First-principles data

* amorphous-phase InGaZnO4, O atom (bonded to 1 In, 1 Ga and 1 Zn; 2.64 Å from the defect) at an O vacancy holding one H (charge +1; as H on metal; the missing O was bonded to 1 In, 2 Ga and 1 Zn; nearest metals Ga at 1.9 Å, Zn at 2.1 Å, In at 2.3 Å, Ga at 2.5 Å and Ga at 2.9 Å): HSE06 on r²SCAN geometries (remark: such values missed their lab check; a learned potential made the glass) NQCC C_Q for ¹⁷O 4.87 MHz